Calculated properties

monoclinic Br₆Cd₂InTl (C2/c) was studied in r2SCAN+rVV10, where its electrons per atom (filled shells, Tl 6s) equals 2.0, its band centre from the valence band top (filled shells, Tl 6s) equals -3.98 eV, its electrons per atom (filled shells, Tl 6p) equals 0.8, its electrons per atom (filled shells, Cd 4d) equals 10, its band centre from the valence band top (filled shells, Cd 4d) equals -8.24 eV and its electrons per atom (filled shells, In 5s) equals 1.9. Within r²SCAN, tetragonal Al₄Pd₅Pt₄ (I4/m) is found to have an electrons per atom (filled shells, Pd 4d) of 9.3, a band centre from the Fermi level (filled shells, Pd 4d) of -3.36 eV, an electrons per atom (filled shells, Pt 5d) of 9.1, a band centre from the Fermi level (filled shells, Pt 5d) of -3.41 eV, an electrons per atom (filled shells, Al 3p) of 2.1 and a band centre from the Fermi level (filled shells, Al 3p) of -4.43 eV. Mg4In7Ga (P-1) was studied in r²SCAN, where its electrons per atom (filled shells, Ga 4p) equals 2.1 and its band centre from the Fermi level (filled shells, Ga 4p) equals -3.33 eV. orthorhombic IrNiRu (Imm2) was studied in r²SCAN, where its electrons per atom (filled shells, Ni 3d) equals 8.8, its band centre from the Fermi level (filled shells, Ni 3d) equals -2.02 eV, its electrons per atom (filled shells, Ru 4d) equals 7.2, its band centre from the Fermi level (filled shells, Ru 4d) equals -3.42 eV, its electrons per atom (filled shells, Ir 5d) equals 7.8 and its band centre from the Fermi level (filled shells, Ir 5d) equals -4.00 eV. tetragonal GePt₉Sc₂ (P4/mmm) was studied in r²SCAN, where its electrons per atom (filled shells, Ge 4p) equals 2.6 and its band centre from the Fermi level (filled shells, Ge 4p) equals -5.42 eV. orthorhombic Au₂Cu₃Pd (Cmmm) was studied in r²SCAN, where its electrons per atom (filled shells, Pd 4d) equals 9.5, its band centre from the Fermi level (filled shells, Pd 4d) equals -2.72 eV, its electrons per atom (filled shells, Cu 3d) equals 9.8, its band centre from the Fermi level (filled shells, Cu 3d) equals -2.41 eV, its electrons per atom (filled shells, Au 5d) equals 9.7 and its band centre from the Fermi level (filled shells, Au 5d) equals -4.87 eV. K2HgZnF6 (Fm-3m) was studied in r²SCAN, where its electrons per atom (filled shells, F 2p) equals 5.8 and its band centre from the valence band top (filled shells, F 2p) equals -2.98 eV. Within r²SCAN, cubic GePdRh (F4̄3m) is found to have an electrons per atom (filled shells, Rh 4d) of 8.4, a band centre from the Fermi level (filled shells, Rh 4d) of -2.26 eV, an electrons per atom (filled shells, Pd 4d) of 9.3, a band centre from the Fermi level (filled shells, Pd 4d) of -3.34 eV, an electrons per atom (filled shells, Ge 4s) of 1.4 and a band centre from the Fermi level (filled shells, Ge 4s) of -9.48 eV.